Nb$_{2}$W$_{3}$Mo$_{4}$ (space group P-3m1, no. 164) | PET-OMat-S (machine-learned potential) | elastic stiffness c44: 122.2 GPa | ν$_{VRH}$: 0.311 | polycrystalline P-wave velocity: 5.600 km/s | polycrystalline transverse sound velocity: 2.933 km/s | Debye temperature from elastic wave velocities: 384.6 K
Ca$_{3}$Au$_{8}$Sn$_{3}$ (space group P-1, no. 2), neutral $\mathrm{Sn_{Ca}}$ (next to 12 Au and 4 Sn), 28-atom cell, from the pure elements | vdW-DF2 (remark: doubtful: it includes the strain energy of another functional's geometry) | formation energy: 2.52 eV
La$_{2}$WO$_{6}$ (space group Pmn2$_{1}$, no. 31) | HSE | formation energy per atom: -3.10 eV atom⁻¹ [lab value: La2WO6 (phase not stated): formation enthalpy = -2807 kJ/mol]
TlZnCl3 (space group C2/m), (001) surface, 4.9 Å film | PET-MAD-S 1.6 (machine-learned potential) | surface energy per unit area: 0.07 J/m²
CaMn$_{2}$NP (space group Cmcm, no. 63) | PET-OMat-S (machine-learned potential) | incompressibility: 131 GPa
Sr3Pd4Sn7 (space group P-1), Ag substituting for Pd (5-fold site), 1 in 8 | PET-OMat-S (machine-learned potential) | ΔE$_{sub}$: 1.00 eV
MoP (space group I41md), (110) surface, 7.9 Å film | GGA-PBEsol | density of electronic states g(E) within roughly 0.2 eV on either side of the Fermi level: 0.813 states/eV per atom
DyAl(110) (space group Pm-3m, no. 221), 10.1 Å film | GGA-PBEsol (remark: doubtful: the run may have ended in a false, metastable or unconverged electronic or spin state) | surface energy per unit area: 0.99 J/m²